DFT results

Calculations on an O atom (bonded to 1 In, 1 Ga and 2 Zn at 1.83 to 2.29 Å) in In-Ga-Zn oxide (amorphous, 3:2:1 metal atomic ratio) (non-defective cell, melt-quench realization 3) with LAK on r²SCAN geometries (remark: such values missed their lab check; a learned potential made the glass) yield a C_Q (e²qQ/h) of ¹⁷O of -2.58 MHz.
With HSE06 on r²SCAN geometries, we obtain for an O atom (neighbours Ga at 1.87 Å (which has 4 O), Ga at 1.87 Å (4 O), Ga at 1.88 Å (5 O); 3.82 Å from the defect) at an O vacancy holding one H (charge +1; as H on metal; the missing O was bonded to 1 In and 2 Ga; nearest metals Ga at 2.0 Å, In at 2.1 Å, Ga at 2.2 Å, Ga at 3.1 Å and In at 3.6 Å) in amorphous In-Ga-Zn oxide (In:Ga:Zn = 1:4:1) (remark: such values missed their lab check; a learned potential made the glass) a C_Q (e²qQ/h) of ¹⁷O of 6.33 MHz and a quadrupolar asymmetry parameter η$_{Q}$ of 0.22.